Simulation summary

rev-vdW-DF2 gives PH adsorbed on the Al/Ru-terminated RuAl(110) surface a net Bader charge on the adsorbate of -0.41 e, a work function change on adsorption (one adsorbate per 1.01 nm²) of 0.06 eV and a highest harmonic wavenumber of the adsorbate of 2025 cm-1.
HSE06 predicts that Ca on Zr's site next to Cl on O's site in monoclinic ZrO2 [P21/c] (charge 0, spin 1/2, on the O site with 3 Zr at a mean 2.09 Å, about C1 symmetry, nucleus: Ca with 6 O at 2.17 to 2.44 Å and 1 Cl at 2.59 Å, part of the defect, 2.31 Å from the atom with the most spin) (remark: this charge is never the stable one) has a quadrupole coupling eQVzz/h of ⁴³Ca of -2.08 MHz, a field-gradient asymmetry η of 0.61, a net spin on the atom (in its Voronoi cell) of -0.002 electrons, a net s spin on the atom (in its PAW sphere) of -0.001 electrons and a net d spin on the atom (in its PAW sphere) of -0.001 electrons.